When an O atom (bonded to 4 In; 2.73 Å from the defect) at an O vacancy (charge 0; the missing O was bonded to 3 In and 1 Ga; nearest metals In at 1.8 Å, In at 2.0 Å, Ga at 2.1 Å, In at 2.7 Å and Ga at 3.7 Å) in a-InGaO (In:Ga = 3:1) is calculated with HSE06 on r2SCAN geometries (remark: such values missed their lab check; a learned potential made the glass; it may ionize in a larger cell), the oxygen-17 quadrupolar coupling C_Q is 7.16 MHz.